Calculated properties

monoclinic CaGe₄O₉ (C2) | G0W0 from r2SCAN, before the exciton | theoretical band gap by G0W0, before the exciton: 6.11 eV